First-principles data

| compound | symmetry | case | method | remark | result |
|---|---|---|---|---|---|
| BaSr$_2$ZrSn$_2$O$_9$ | P3m1, trigonal | - | GW (G₀W₀@r²SCAN) | - | calculated band gap 5.1 eV |
| CaBePH | P3m1, trigonal | - | HSE06 hybrid DFT | - | calculated smallest direct gap 3.072 eV |
| YZnSn$_2$ | P4/nmm, tetragonal | - | r2SCAN meta-GGA | without LO-TO splitting | highest zone-center phonon frequency 181 cm-1 |
| TaWNi | Ima2 | - | EAM (force field) | - | shear modulus (Hill average) 97.76 GPa; Young's modulus (Hill average) 256.6 GPa; highest zone-centre vibration of the computed cell 320.7 cm⁻¹; energy of mixing from W2Ni and Ta2Ni in the I4/mcm structure -16.27 meV/atom; Poisson's ratio (Hill average) 0.312; longitudinal speed of sound in a polycrystal 4.743 km/s |
| MoCl$_6$ | P-31m, trigonal | - | r²SCAN+D3(BJ) | - | lowest optical phonon at the zone centre (negative if imaginary) 66.48 cm⁻¹ |
| LaRh$_2$GaGe | I4mm, tetragonal | - | r2SCAN meta-GGA | - | density of states within about 0.2 eV of the Fermi level 0.474 states/eV per atom; Drude plasma energy (mean over directions) 4.276 eV; Drude plasma energy (in the basal plane) 3.324 eV; Drude plasma energy (along c) 5.724 eV; resistivity times mean free path, ρλ (mean over directions) 15.10 10⁻¹⁶ Ω m²; resistivity times mean free path, ρλ (in the basal plane) 23.30 10⁻¹⁶ Ω m² |
| Pb3MgSe4 | P4/mmm | - | GFN1-xTB (tight binding) | - | bulk modulus 82 GPa |
| Zn$_5$In$_2$S$_8$ | I-4m2, tetragonal | - | r2SCAN meta-GGA | - | lowest optical phonon at the zone centre (negative if imaginary) 51.58 cm⁻¹; mean lattice thermal conductivity at 300 K 9.812 W/(m K); lattice thermal conductivity across the c axis at 300 K 9.478 W/(m K); lattice thermal conductivity along the c axis at 300 K 10.48 W/(m K); mean lattice thermal conductivity at 300 K with a single isotope of each element 10.01 W/(m K) |
| Cd5ZnS4Te2 | P3m1 | - | DFT-LDA | - | calculated band gap 0.0 eV |
| Na$_2$Li$_4$PSb | Pmm2, orthorhombic | - | r2SCAN meta-GGA | - | mean electron effective mass 0.50 m_e |
| Sn$_5$SSe$_3$Te | R3m, rhombohedral | - | r2SCAN meta-GGA | - | formation energy -0.4 eV/atom |
| ZrNb$_3$C$_2$P$_2$ | P3m1, trigonal | on the lattice of TiNb3C2P2 | r2SCAN meta-GGA | without LO-TO splitting | highest zone-center phonon frequency 638 cm-1 |